DFT results

compound & system & theory & remark & core-level O 1s binding energy (from the vacuum level of the adsorbate-free surface, calibrated to one measured line) [eV] & core-level O 1s binding-energy shift (relative to the substrate's own line) [eV] \\
\hline
amorphous SiO$_2$ with 4.1 OH groups/nm² & surface O atom (bonded to H and Si, and to Al of the adsorbate; donating an H bond to O; 1.5 Å below the adsorbate-free surface's top heavy atom) beside intact adsorbed Al(NMe2)3, coverage 0.69 per nm² & HSE06 ΔSCF on r2SCAN+rVV10 geometries & its lab check passed, but had no case like this; one small patch, and a learned potential made the glass; the surface is metastable, as it has a lower form; at best metastable, as a reacted form is lower & 539.18 & 1.01 \\